DFT results

gallium arsenide (GaAs), vacancy–arsenic defect pair (V(Ga)–As(Ga)), μ_tot(q = -1) = 0 μB, μ_tot(q = -2) = 1 μB by DFT-HSE06 (remark: such values missed their lab check) → emission FWHM at 0 K for hole capture in charge state -2 0.13 eV
aluminum nitride (AlN), hydrogen–zinc defect pair (H(i)–Zn(Al)), μ_tot(q = +1) = 1 μB, μ_tot(q = 0) = 0 μB by DD-r²SCAN (remark: such values missed their lab check) → emission FWHM at 0 K for electron capture in charge state +1 0.53 eV